Simulation summary

## Ge5SiN8 (Pm), neutral N vacancy (site 6 of 8), 28-atom cell
DFT-PBEsol results
average nearest-neighbor outward relaxation at the defect site: -0.101 Å
maximum displacement of a host atom from its unrelaxed position: 0.133 Å

## FeSi-type RhSi, neutral Si vacancy, 32-atom cell
DFT-r2SCAN results
average nearest-neighbor outward relaxation at the defect site: 0.043 Å
maximum displacement of a host atom from its unrelaxed position: 0.098 Å

## trigonal Sn2GeSi (#156), neutral antisite Si on the Sn sublattice (next to 3 Ge and 1 Si), 32-atom cell
DFT-r2SCAN results
average nearest-neighbor outward relaxation at the defect site: -0.161 Å
maximum displacement of a host atom from its unrelaxed position: 0.163 Å

## rhombohedral Sr5ZrTi4O15 (#166), neutral Ti vacancy (site 1 of 2), 25-atom cell
DFT-PBE results
average nearest-neighbor outward relaxation at the defect site: 0.093 Å
maximum displacement of a host atom from its unrelaxed position: 0.203 Å

## rhombohedral LiCl (#166), neutral Cl vacancy, under +1% of biaxial strain in the (111) plane, 32-atom cell
DFT-PBEsol results
average nearest-neighbor outward relaxation at the defect site: -0.018 Å
maximum displacement of a host atom from its unrelaxed position: 0.018 Å

## monoclinic Be12Ti (#12), neutral Be vacancy (10-fold site), 26-atom cell
DFT-PBE results
average nearest-neighbor outward relaxation at the defect site: -0.020 Å
maximum displacement of a host atom from its unrelaxed position: 0.086 Å

## monoclinic NaHS (#11), neutral H vacancy, 36-atom cell
DFT-r2SCAN results
average nearest-neighbor outward relaxation at the defect site: -0.038 Å
maximum displacement of a host atom from its unrelaxed position: 0.087 Å

## rhombohedral Pb2SSe (#166), neutral antisite Se on the S sublattice, 28-atom cell
DFT-PBEsol results
average nearest-neighbor outward relaxation at the defect site: 0.058 Å
maximum displacement of a host atom from its unrelaxed position: 0.061 Å

## hexagonal Mg2Ag3In3 (#187), neutral antisite Ag on the Mg sublattice (site 2 of 2), 24-atom cell
DFT-PBE results
average nearest-neighbor outward relaxation at the defect site: -0.014 Å
maximum displacement of a host atom from its unrelaxed position: 0.061 Å

## rhombohedral Y2ScAlO6 (#148), neutral Al vacancy, 40-atom cell
DFT-r2SCAN results
average nearest-neighbor outward relaxation at the defect site: 0.149 Å
maximum displacement of a host atom from its unrelaxed position: 0.547 Å

## triclinic SnGe3 (#1), neutral Sn vacancy (next to 1 Ge and 3 Sn), 24-atom cell
DFT-r2SCAN results
average nearest-neighbor outward relaxation at the defect site: -0.430 Å
maximum displacement of a host atom from its unrelaxed position: 0.621 Å

## rhombohedral TiVC2 (#166), neutral vanadium vacancy, 28-atom cell
DFT-PBE results
average nearest-neighbor outward relaxation at the defect site: 0.051 Å
maximum displacement of a host atom from its unrelaxed position: 0.068 Å

## trigonal ZnGeNAs (#156), neutral Ge vacancy, 36-atom cell
DFT-PBE results
average nearest-neighbor outward relaxation at the defect site: 0.259 Å
maximum displacement of a host atom from its unrelaxed position: 0.370 Å

## wurtzite AlP (P63mc), neutral Al vacancy, 36-atom cell
DFT-r2SCAN results
remark: doubtful: the run may have ended in a false, metastable or unconverged electronic or spin state
average nearest-neighbor outward relaxation at the defect site: 0.008 Å
maximum displacement of a host atom from its unrelaxed position: 0.093 Å

## CdZn3O4 (Cm), neutral O vacancy (site 5 of 8), 32-atom cell
DFT-PBE results
average nearest-neighbor outward relaxation at the defect site: -0.145 Å
maximum displacement of a host atom from its unrelaxed position: 0.276 Å

## TiNbRu4Al2 (R-3m), neutral Al vacancy, 32-atom cell
DFT-PBE results
average nearest-neighbor outward relaxation at the defect site: 0.004 Å
maximum displacement of a host atom from its unrelaxed position: 0.038 Å

## Zr4WC5 (R-3m), neutral C vacancy (site 3 of 3), 30-atom cell
DFT-PBE results
average nearest-neighbor outward relaxation at the defect site: 0.177 Å
maximum displacement of a host atom from its unrelaxed position: 0.276 Å

## monoclinic GaAl2N3 (#8), neutral antisite Al on the Ga sublattice (site 1 of 2), 36-atom cell
DFT-PBE results
average nearest-neighbor outward relaxation at the defect site: -0.054 Å
maximum displacement of a host atom from its unrelaxed position: 0.062 Å

## Zn4ZrP2As2 (P4/mmm), neutral P-on-Zn antisite, 36-atom cell
DFT-PBEsol results
average nearest-neighbor outward relaxation at the defect site: 0.022 Å
maximum displacement of a host atom from its unrelaxed position: 1.860 Å

## trigonal TiTa3Al2C2 (#156), neutral Ta vacancy (site 2 of 3), 32-atom cell
DFT-r2SCAN results
average nearest-neighbor outward relaxation at the defect site: -0.001 Å
maximum displacement of a host atom from its unrelaxed position: 0.085 Å

## trigonal Mg4Se3Te (#156), neutral Te vacancy, 32-atom cell
DFT-PBEsol results
average nearest-neighbor outward relaxation at the defect site: -0.116 Å
maximum displacement of a host atom from its unrelaxed position: 0.944 Å

## rhombohedral Al8P7As (#160), neutral Al vacancy (site 4 of 8), 48-atom cell
DFT-PBE results
average nearest-neighbor outward relaxation at the defect site: -0.005 Å
maximum displacement of a host atom from its unrelaxed position: 0.043 Å

## hexagonal TaMoS4 (#187), neutral Ta vacancy, 24-atom cell
PBE+D3(BJ) results
average nearest-neighbor outward relaxation at the defect site: 0.022 Å
maximum displacement of a host atom from its unrelaxed position: 0.069 Å

## rhombohedral Si3Ge3N8 (#146), neutral N vacancy (next to 3 Ge), 28-atom cell
DFT-PBEsol results
average nearest-neighbor outward relaxation at the defect site: -0.136 Å
maximum displacement of a host atom from its unrelaxed position: 0.137 Å